Simulation summary

crystal, case, theory, remark, result
"bare Si(100), with buckled dimers (p(2×2))", "reaction Si2H6 → SiH2(SiH3)* + H*, 1.18 nm² cell", rev-vdW-DF2//r²SCAN+rVV10, r2SCAN+rVV10 missed its lab check on barriers; a lower path may exist, "ETS − EIS, with the adsorbed state as initial state (IS) 0.18 eV; saddle-point energy relative to the isolated reactants -0.42 eV"
rutile cell of 16 TiO2 formula units with 2 Ti replaced with Al and 1 O atom removed, "stress-free monoclinic Cm structure, one SQS configuration", r²SCAN+rVV10, not checked against measurements, normalized projection of the VBM onto O atoms 0.98; fractional contribution of titanium to the conduction band edge 0.95
"Cl-adsorbed Cu(110) (θ = 11.2 Cl/nm², initially adsorbate-free surface)", surface area of 0.72 nm² per cell, r²SCAN+rVV10, "a rebuilt layer, which a real surface needn't reach; from a provisional projection", "mean ICOHP before the modification step for the back bonds to copper that remain intact, at a lifted surface copper atom bonded to 3 of the added chlorine atoms -1.03 eV; avg. ICOHP, intact back bonds to Cu (modified surface, lifted surface Cu bonded to 3 added Cl) -0.59 eV"
amorphous InGaZnO4 of low density (5.53 g/cm³), "O atom (bonded to 2 In and 1 Ga at 1.88 to 2.16 Å), defect-free, quenched sample 8", HSE06 on r²SCAN geometries, such values missed their lab check; a learned potential made the glass, oxygen-17 quadrupolar coupling C_Q 7.10 MHz
electron-attachment-induced cleavage of vapor-phase CF2ClCF2Cl into neutral CF2ClCFCl and the atomic fluorine anion, "parent molecule: 1,2-dichlorotetrafluoroethane", PBE0-D3(BJ)//ωB97X-D3(BJ), not checked against measurements, 0 K thermochemical threshold energy 1.52 eV
a-HfO2 with an OH site density of 6.7 sites/nm², "reaction O-H* + Hf(NMe2)4 → O-Hf(NMe2)3* + HNMe2 (Hf(NMe2)4 = tetrakis(dimethylamido)hafnium) at a full inhibitor layer of butanethiol (bound by BuSH + OH* → C4H9S* + H2O; 3.3 per nm²), A = 1.19 nm² per cell", ωB97M-V//r²SCAN+rVV10, not checked against measurements; one patch of a glass that a learned potential made, "energy of the adsorbed products relative to the separated reactants -1.11 eV; reaction energy including product desorption, relative to the separated reactants -1.32 eV"
gas-phase dissociative ionization e⁻ + Ir(hfac)(CO)2 → Ir(CO)2⁺ + hfac + 2 e⁻, hfac: hexafluoroacetylacetonato, B2GP-PLYP-D3(BJ)//ωB97X-D3(BJ), not checked against measurements; a ground state's spin is unsure, 0 K thermochemical threshold energy 13.51 eV
gas-phase release of a singly charged fluorine cation from RuF(OH)⁺ to form Ru(OH), -, ωB97M-V//ωB97X-D3(BJ), not checked against measurements; a ground state's spin is unsure, dissociation energy (T = 0 K) 13.01 eV
dimerized Si0.5Ge0.5(100)-(2×1) with all dimer atoms singly capped by chlorine, "etch step (*Ge)2SiCl2 + HCl(g) → (*Ge)SiCl3 + *GeH (HCl breaking the Si-Ge back bond; once the site has reacted with 1 HCl), Si site with initial bond lengths Si-Cl 2.05, 2.07 Å and Si-Ge 2.40, 2.41 Å, breaking the 2.41 Å bond, 1.22 nm² cell", HSE06-D3(BJ)//r²SCAN+rVV10, r2SCAN+rVV10 missed its lab check on barriers; includes the strain of a crowded layer; one random arrangement of the alloy, "E(TS) − E(adsorbed reactants) 1.74 eV; ΔETS vs. isolated reactants 1.56 eV; overall reaction barrier, taken as the greatest climb from any state to one after it 1.74 eV"
breaking of the silicon–silicon bond in Si(GeH3)(SiH3)(OH)-SiH3 (a molecular model of SiGe) by the OH⁻ ion in water, "extra explicit waters: 3, etchant: 1 M, mechanism: associative", ωB97M-V/SMD//B3LYP-D4, this method missed its lab check, "relative electronic energy of the pre-reactive complex (separated reactants set to zero) -80.2 kJ/mol; relative electronic energy of TS1 (Si–O bond forming, separated reactants = 0) -35.2 kJ/mol; electronic energy of formation of the first intermediate (adduct) from the isolated reactants -71.5 kJ/mol; E_elec of the Si–Si cleavage transition state TS2 relative to the sum of the isolated reactant energies -40.9 kJ/mol; relative electronic energy of the second intermediate (bond cleaved, new group at the center, separated reactants set to zero) -62.9 kJ/mol; relative electronic energy of TS3 (H transfer, separated reactants set to zero) -51.2 kJ/mol"
interstitial H in amorphous In-Ga-Zn oxide (In:Ga:Zn = 2:1:1), "charge -1, as a hydroxyl whose O is bonded to In at 2.13 Å, In at 2.27 Å, with the next O 2.43 Å from H", r2SCAN, a learned potential made the glass; this method's wavenumbers just missed their lab check, harmonic O-H stretching frequency 3695 cm^-1; d_O-H 0.969 angstrom; Bader charge of the hydrogen atom 0.57 e
gaseous Ni(O2CH)2, name: bis(formato)nickel, PBE0-D3(BJ)//ωB97X-D3(BJ), "the singlet is spin-contaminated, so the true gap may differ much; a ground state's spin is unsure", S–T gap E_singlet − E_triplet (without ZPVE) 0.10 eV